formula, functional, remark, "surface reaction energy ΔE, each adsorbate in its own cell [eV]"
dissociation step *Ti(NH)F → *TiF + *NH on the (100) facet of TiN terminated by both N and Ti, r²SCAN+rVV10//rev-vdW-DF2, this method puts whole depositions too far uphill, 2.54